First-principles data

Q: What does r2SCAN meta-GGA give for Cs2KOsO6 (space group P-42_1m, tetragonal) (remark: the magnetic order is undecided)?
A: The net magnetization is 0.1 μB/atom.

Task: estimate the r²SCAN+rVV10 result for BaBeSi (space group P6_3/mmc, hexagonal).
Answer: net magnetization 0.0 μB/atom

Task: estimate the r²SCAN+rVV10 result for AgRhP2S6 (space group P-31c, trigonal).
Answer: net magnetization 0.0 μB/atom

Q: What does r²SCAN+rVV10 give for NaCaCl3 (space group Imm2)?
A: The net magnetization is 0.0 μB/atom.

Task: estimate the r²SCANh result for Li5Cu3S4 (space group P3m1, trigonal).
Answer: net magnetization 0.0 μB/atom

Q: What does r²SCAN+rVV10 give for PrNdN2 (space group R-3m, rhombohedral) (remark: 4f moments left out)?
A: The net magnetization is 0.0 μB/atom.

Task: estimate the DFT (PBE) result for CrHfTaO6 (space group Fdd2, orthorhombic).
Answer: net magnetization 0.0 μB/atom

Q: What does r2SCAN meta-GGA give for Mn6BeB2 (space group I4/mcm, tetragonal)?
A: The net magnetization is 0.0 μB/atom.

Task: estimate the r²SCANh result for SrCuSeF (space group P4/nmm, tetragonal).
Answer: net magnetization 0.0 μB/atom

Task: estimate the r2SCAN meta-GGA result for BaBiCuS3 (space group P4/nmm, tetragonal).
Answer: net magnetization 0.0 μB/atom

Task: estimate the DFT (PBE) result for FeNiP (space group P-62m).
Answer: net magnetization 0.0 μB/atom

Q: What does PBE+U give for scheelite-type YCrO4 (remark: the magnetic order is undecided)?
A: The net magnetization is 0.2 μB/atom.

Task: estimate the r2SCAN meta-GGA result for beta-Cu2Se.
Answer: net magnetization 0.0 μB/atom

Q: What does r2SCAN meta-GGA give for NdNiO3 (space group Pnma) (remark: 4f moments left out)?
A: The net magnetization is 0.2 μB/atom.

Q: What does r²SCAN+U give for double perovskite Sr2CoTeO6?
A: The net magnetization is 0.0 μB/atom.

Task: estimate the r²SCAN+U result for CrSnO4 (space group I4_1md, tetragonal).
Answer: net magnetization 0.3 μB/atom

Q: What does DFT (PBE) give for CoNiBe2 (space group Fm-3m, cubic)?
A: The net magnetization is 0.0 μB/atom.

Q: What does r2SCAN meta-GGA give for TiVN (space group P4/nmm)?
A: The net magnetization is 0.0 μB/atom.

Task: estimate the r²SCAN+U result for BiMn3Sb5O18 (space group P3, trigonal) (remark: the magnetic order is undecided).
Answer: net magnetization 0.0 μB/atom

Task: estimate the r²SCAN+rVV10 result for Cs2Ra2SbBr3 (space group R-3m, rhombohedral).
Answer: net magnetization 0.0 μB/atom

Task: estimate the r²SCAN+U result for Al2VO4(PO4) (space group P2_12_12, orthorhombic).
Answer: net magnetization 0.0 μB/atom

Q: What does DFT (PBE) give for LiMn2Ge (space group Cmcm, orthorhombic)?
A: The net magnetization is 0.0 μB/atom.

Task: estimate the r2SCAN meta-GGA result for SrPt5 (space group P6/mmm, hexagonal).
Answer: net magnetization 0.0 μB/atom

Task: estimate the r²SCAN+U result for Li2Ni3F8 (space group R-3m) (remark: the magnetic order is undecided).
Answer: net magnetization 0.5 μB/atom